Computed values

| Compound | System | Functional | Remark | Result |
|---|---|---|---|---|
| otherwise clean silicon (001)-(2×1) surface whose top atomic layer is germanium | reaction PH* → P* + H* (decomposition of an adsorbed fragment; the group's H moves to a surface Ge atom that is bonded to its site) bridging neighbouring atoms of two dimers in one row (Ge and Ge), surface supercell of 2.36 nm² | HSE06-D3(BJ)//r2SCAN+rVV10 | not checked against measurements; other bonds change too; the path was followed in a higher electronic state; the surface rearranged as it relaxed | reaction energy 0.04 eV |
| reaction Mo(Cp)* → Mo(cyclo[CCHCHCHCH])* + H* on Si-terminated Mo3Si(110) | - | r2SCAN+rVV10//rev-vdW-DF2 | this method puts whole depositions too far uphill | reaction energy (each species adsorbed separately) 0.53 eV |
| bare (0001) face of ruthenium | reaction Et2S2 → C2H5S* + C2H5S* (Et2S2 = diethyl disulfide), supercell area of 1.01 nm² | RPBE//r2SCAN+rVV10 | not checked against measurements | reaction energy (from the separated reactants to the adsorbed products, with the surface annealed) -3.13 eV |
| amorphous SiO2 with 4.1 OH/nm² | reaction [C2H3O2]* + Ru(chd)(CO)3 → [C2H3O2]Ru(chd)(CO)2* + CO (Ru(chd)(CO)3 = tricarbonyl(1,3-cyclohexadiene)ruthenium) at a full inhibitor layer of acetic acid (bound by AcOH + OH* → C2H3O2* + H2O; 3.4 per nm²), less one molecule per cell,, supercell area of 1.45 nm² | r2SCAN+rVV10 | not checked against measurements; one patch of a glass that a learned potential made; the slab has a lower form | reaction energy (from the separated reactants to the adsorbed products) 0.69 eV; reaction energy (from the separated reactants to the separated products) 0.91 eV |
| reaction Mo(cyclo[CCHCHCHCHCH])(C6H6)* → Mo(C6H6)* + cyclo[CCHCHCHCHCH]* on Mo/N-terminated β-Mo2N(001) | - | RPBE//rev-vdW-DF2 | this method puts whole depositions too far uphill | reaction energy (each species adsorbed separately) 0.11 eV |
| dissociation of adsorbed SiHF into adsorbed SiF and an adsorbed H atom on Si-terminated MnP-type RhSi(011) (axes b < a < c) | - | RPBE//rev-vdW-DF2 | not checked against measurements | reaction energy (each species adsorbed separately) -0.10 eV |
| Si(100)-p(2×2) (bare surface, buckled dimers) | reaction Ge2H6 → GeH3* + GeH3*, supercell area of 1.18 nm² | optB88-vdW//r2SCAN+rVV10 | not checked against measurements; other bonds change too | reaction energy (from the separated reactants to the adsorbed products, with the surface annealed) -2.47 eV |
| amorphous Al2O3 with 7.2 OH/nm² | reaction O-H* + Si2H6 → O-SiH3* + SiH4, supercell area of 1.11 nm² | optB88-vdW//r2SCAN+rVV10 | not checked against measurements; one patch of a glass that a learned potential made; other bonds change too; the slab has a lower form | reaction energy (from the separated reactants to the adsorbed products) -1.72 eV; reaction energy (from the separated reactants to the separated products) -1.37 eV; desorption energy of the gaseous product 0.35 eV |